Computed values

CoNi3Al3(100) surface (Imm2), 4.0 Å thick by DFT-r2SCAN => work function 4.3 eV